Computed values

* FeVTi2 (1 1 0) (P4/mmm), thickness t = 4.1 Å: DFT (r2SCAN) workfunction 4.1 eV
* ZnAgPt2Sc4 (11-20) (R-3m), thickness t = 4.7 Å: DFT-PBEsol workfunction 3.6 eV
* Ga3ZnCa (1 0 0) (I-4m2), thickness t = 8.3 Å: HSE12 workfunction 3.9 eV
* Co3NiSiGe (Pmn21), (100) surface, 3.7 Å film: SOGGA workfunction 4.7 eV